DFT results

CoCl₃ (C2/m), 2D slab, 1L | r²SCAN+rVV10 | valence band maximum below the vacuum level: 7.19 eV
TaAsO₅ (P4/n), (100) face, 6.6 Å thick film | r2SCAN | valence band maximum below the vacuum level: 8.48 eV